Within Boltzmann equation in PET-OMat, on a structure that the potential relaxed and DFT didn't, Mg3Ni4O8 (space group P23) (temperature: 300) is found to have a κC/(κP + κC) at 300 K (phonon BTE, ML potential) of 9.11 %, a relative weight of the four-phonon channel in the scattering of phonons that carry heat, from MLIP-based Boltzmann transport at 300 K of 2.5 %, a phonon MFP at 50% of cumulative κL at 300 K from the Boltzmann transport equation with an MLIP of 98.4 nm, a MLIP lattice thermal conductivity in the a direction at 300 K from the phonon BTE of 11.15 W/(m K), a lattice thermal conductivity along the b axis at 300 K from the Boltzmann transport equation with a machine-learning potential of 11.15 W/(m K) and a lattice thermal conductivity κL in the c direction at 300 K from the phonon BTE with a machine learning interatomic potential of 11.15 W/(m K).
Ag2MgSnTe4 (space group I-42m) (temperature: 300) was studied in Boltzmann equation in PET-MAD, on a structure that the potential relaxed and DFT didn't, where its κC/(κP + κC) at 300 K (phonon BTE, ML potential) equals 5.33 %, its relative weight of the four-phonon channel in the scattering of phonons that carry heat, from MLIP-based Boltzmann transport at 300 K equals 24.6 %, its phonon MFP at 50% of cumulative κL at 300 K from the Boltzmann transport equation with an MLIP equals 54.2 nm, its MLIP lattice thermal conductivity in the a direction at 300 K from the phonon BTE equals 1.56 W/(m K), its lattice thermal conductivity along the b axis at 300 K from the Boltzmann transport equation with a machine-learning potential equals 1.56 W/(m K) and its lattice thermal conductivity κL in the c direction at 300 K from the phonon BTE with a machine learning interatomic potential equals 1.30 W/(m K).
Within Boltzmann equation in PET-MAD, on a structure that the potential relaxed and DFT didn't, CuPt2BS4 (space group P2221) (temperature: 300) is found to have a κC/(κP + κC) at 300 K (phonon BTE, ML potential) of 1.02 %, a relative weight of the four-phonon channel in the scattering of phonons that carry heat, from MLIP-based Boltzmann transport at 300 K of 8.1 %, a phonon MFP at 50% of cumulative κL at 300 K from the Boltzmann transport equation with an MLIP of 167.3 nm, a MLIP lattice thermal conductivity in the a direction at 300 K from the phonon BTE of 17.66 W/(m K), a lattice thermal conductivity along the b axis at 300 K from the Boltzmann transport equation with a machine-learning potential of 9.95 W/(m K) and a lattice thermal conductivity κL in the c direction at 300 K from the phonon BTE with a machine learning interatomic potential of 18.16 W/(m K).
NaCuO2 (space group C2/m) (temperature: 300) was studied in Boltzmann equation in PET-MAD, on a structure that the potential relaxed and DFT didn't, where its κC/(κP + κC) at 300 K (phonon BTE, ML potential) equals 1.50 %, its relative weight of the four-phonon channel in the scattering of phonons that carry heat, from MLIP-based Boltzmann transport at 300 K equals 13.6 %, its phonon MFP at 50% of cumulative κL at 300 K from the Boltzmann transport equation with an MLIP equals 27.2 nm, its MLIP lattice thermal conductivity in the a direction at 300 K from the phonon BTE equals 5.71 W/(m K), its lattice thermal conductivity along the b axis at 300 K from the Boltzmann transport equation with a machine-learning potential equals 36.23 W/(m K) and its lattice thermal conductivity κL in the c direction at 300 K from the phonon BTE with a machine learning interatomic potential equals 7.51 W/(m K).